Simulation summary

Compound & Case & Theory & Remark & Desorption energy of the gaseous product [eV] \\
\hline
amorphous SiO₂ with a surface OH concentration of 4.1 × 10¹⁴ cm⁻² & etch step (*O)3Si(OH) + HF(g) + H2O(g) → (*O)2SiF(OH) + *OH + H2O(g) (HF breaking the Si-O back bond, with H2O as the proton's relay), initial d(Si–O) = 1.60, 1.63, 1.64, 1.64 Å at one Si site, 1.45 nm² supercell & HSE06-D3(BJ)//r2SCAN+rVV10 & not checked against measurements; a better way to the gas may need less; one patch of a glass that a learned potential made; one site of one small amorphous model; the surface is metastable, as it has a lower form & 0.70 \\
hydroxylated β-Ga₂O₃(010) with a terminal-OH coverage of 5.8 per nm² and a bridging-OH coverage of 5.8 per nm² & reaction O-SnMe(NMe2)2* + H2O → O-SnMe(NMe2)(OH)* + HNMe2 (co-reactant's ligand exchange; following O-H* + SnMe(NMe2)3 → O-SnMe(NMe2)2* + HNMe2; the grafted Sn is bonded to one O and one OH of the surface), surface supercell of 1.37 nm² & RPBE//r2SCAN+rVV10 & not checked against measurements; includes a rearrangement after desorption & -1.23 \\
clean GaSb(110) surface & etch step *Ga + *SbH2 + HBr(g) → *Ga-Br + SbH3(g) (HBr turning SbH2 into SbH3; once the site has reacted with 2 HBr), in-plane cell area of 1.58 nm² & rev-vdW-DF2//r2SCAN+rVV10 & not checked against measurements; a better way to the gas may need less & 0.63 \\
β-Si₃N₄(0001) with surface group densities of 6.0 nm⁻² for NH₂ and 6.0 nm⁻² for NH & etch step (*N)2(*NH)Si(OH) + H2O(g) + H2O(g) → (*N)(*NH)Si(OH)2 + *NH + H2O(g) (H2O breaking the Si-N back bond (to *N), with a second H2O as the proton's relay), in-plane cell area of 1.50 nm² & rev-vdW-DF2//r2SCAN+rVV10 & not checked against measurements; a better way to the gas may need less & 0.31 \\